{"formula": "bare (111)-oriented copper surface", "case": "As atom (bonded to 3 N, and to Cu of the surface) of intact adsorbed As(NMe2)3, θ = 1.14 nm⁻²", "xc": "RPBE ΔSCF on r2SCAN+rVV10 geometries", "remark": "its lab check passed, but had no case like this; its calibration, in a metal, may not carry over", "As 3d5/2 binding energy (referenced to the Fermi level, calibrated to one measured line) [eV]": 43.15}
{"formula": "clean GaAs(110) surface", "case": "surface As atom (bonded to 2 Ga, and to O of the adsorbate; 1.2 Å above the adsorbate-free surface's top heavy atom) beside intact adsorbed O2, θ = 0.74 nm⁻²", "xc": "r2SCAN ΔSCF on r2SCAN+rVV10 geometries", "remark": "its lab check passed, but had no case like this; its calibration, in a metal, may not carry over; a bond of the surface opens", "As 3d5/2 core-level binding energy (CLBE, from the surface's pre-adsorption vacuum level, aligned to one measured peak) [eV]": 46.47}